DFT results

[r2SCAN molecular dynamics] hydroxylated monoclinic HfO2(001), with 7.6 bridging OH per nm², then modified (OH replaced by F: 5.7 per nm²), recoil ejection of Hf from the surface, kick along the outward normal to the Hf atom, which has 4 Hf-O and 2 Hf-F bonds to the surface and lies 1.16 Å below the highest atom, 1.06 nm² cell at 0 K, one trajectory after a recoil of 21.52 eV, the departing fragment being the kicked atoms with any ligands that hung on them, less any that have broken away (remark: may be off, as the trajectory didn't conserve energy well): force pulling the departing fragment back (at 281.5 fs) = 3.28 eV/Å, force pulling the departing fragment back (at 310 fs) = -2.11 eV/Å, force pulling the departing fragment back (at 334 fs) = 2.84 eV/Å